formula, space group, system, theory, result
rhombohedral CrCl3, -, "u: 7.1, double counting: following, kelvin: 1200", PBEsol+DMFT at 1200 K with U = 7.1 eV, magnetic-ion contribution to the states at the poorer edge of the DMFT gap (0 if there is no gap or a wide band sets it) 66 %
ZrMn6Ge5Si, P-6m2, "double counting: fixed, kelvin: 600", PBEsol+DMFT at 600 K with a fixed double counting, magnetic-ion contribution to the states at the poorer edge of the DMFT gap (0 if there is no gap or a wide band sets it) 0.0 %
rhombohedral MnSeO3, R3c, "double counting: following, kelvin: 600", PBEsol+DMFT at 600 K, magnetic-ion contribution to the states at the poorer edge of the DMFT gap (0 if there is no gap or a wide band sets it) 0.0 %; DMFT lasting moment m averaged over the Mn sites 4.9 μ_B
orthorhombic Li4MnGaAs3, Pmmn, "double counting: following, kelvin: 600", PBEsol+DMFT at 600 K, magnetic-ion contribution to the states at the poorer edge of the DMFT gap (0 if there is no gap or a wide band sets it) 0.0 %